Computed values

NbMoCo2Si2 [Pmn21] | WC (remark: doubtful: the average over energy may be far from the value at the Fermi level itself, and can even change the other way) | mean density of states in a window of roughly ±0.4 eV centred on EF: 0.653 states/eV per atom
Ge2As2Te5 [P-3m1], bismuth at the tellurium position (next to 6 Ge), 20% Bi doping | rev-vdW-DF2 (remark: doubtful) | length of lattice vector c: 16.71 Å